crystal & system & functional & remark & result \\
\hline
gaseous Sb(SiMe3) & name: (trimethylsilyl)antimony & binary-encounter-Bethe (BEB) theory on Hartree-Fock orbitals with an ωB97M-V threshold & not checked against measurements & total electron impact ionisation cross-section at 8 eV 0.0490 Å²; total electron impact ionisation cross-section at 10 eV 1.17 Å²; total electron impact ionisation cross-section at 12 eV 2.42 Å² \\
gaseous GeMe & name: methylgermanium & binary-encounter-Bethe (BEB) theory on G0W0 levels//ωB97X-D3(BJ) & not checked against measurements & total electron impact ionisation cross-section at 8 eV 0.255 Å²; total electron impact ionisation cross-section at 10 eV 0.849 Å²; total electron impact ionisation cross-section at 12 eV 1.63 Å²; total electron impact ionisation cross-section at 15 eV 2.66 Å²; total electron impact ionisation cross-section at 20 eV 4.52 Å²; total electron impact ionisation cross-section at 30 eV 6.67 Å² \\